First-principles data

LiVF6 [C2/m], O-on-F substitution (O_F) (site 2 of 2), 16.7% O substitution | TASK | total spin moment per cell: 1 μ_B | largest local spin magnetic moment μ_spin: 0.830 μ_B
ScBi3S6 [P21/m] | r2SCAN | lattice parameter a: 11.44 Å | b-axis lattice constant: 3.880 Å | c lattice constant: 11.47 Å
copper(II) hexafluorozirconate [C2/m], (001)-oriented surface, film thickness 4.1 Å | HSE06 (remark: doubtful) | CBM depth below vacuum: 6.05 eV
Sc3FeIn3Ge2 [P31m], neutral antisite Sc on the Ge sublattice (Sc_Ge), 27-atom supercell, referenced to the pure elements | LDA (remark: doubtful: it includes the strain energy of another functional's geometry) | defect formation energy: 2.80 eV
BiAl2BO6 [C2] | SevenNet-0 (machine-learned potential) | atomic volume: 12.2 A^3/atom
Ru3AuAl4 [Pmmm], Si-on-Al substitution (Si_Al) (next to 6 Al and 8 Ru), 1-in-16 replacement | HSE06 | substitutional energy: 0.20 eV
VAu3 [Pmmn], W substituting for V, 1 in 8 | LDA | near-Fermi-level density of states (DOS, window half-width ≈ 0.4 eV): 0.868 states/eV per atom | DOS spin polarization near E_F: 11.07 % | total spin moment per cell: 2.221 μ_B | largest local spin magnetic moment μ_spin: 2.124 μ_B
Ta2Si3Ge [Amm2] | PET-OMat-S (machine-learned potential) | Hill shear modulus: 112.7 GPa | VRH Young's modulus: 275.6 GPa | highest phonon frequency at q = 0 for the cell used in the calculation: 327.7 1/cm | excess enthalpy over a mechanical mixture of I4/mmm TaGe2 and I4/mmm TaSi2: 14.24 meV per atom | Poisson's ratio (Hill): 0.223 | polycrystalline P-wave velocity: 5.779 km s⁻¹
PdAsS [P213], (001) surface, 5.9 Å film | PBEsol | near-Fermi-level density of states (DOS, window half-width ≈ 0.2 eV): 0.541 states/eV per atom
TaCo2 [Fd-3m] | PBEsol+DMFT | max. long-lived d moment (PM state): 0.230 μ_B | maximum equal-time d-shell moment: 1.477 μ_B
InGa5Al2N8 [P3m1], neutral missing N atom (v_N) (site 3 of 8), 48-atom supercell | PBEsol | calculated widest gap in the density of states around E_F: 1.143 eV | calculated E_LUMO − E_HOMO: 0.000 eV
Y2Pd2In [P4/mbm], (100)-oriented surface, film thickness 7.7 Å | PET-OMat-S (machine-learned potential) | γ_surf: 1.16 J m-2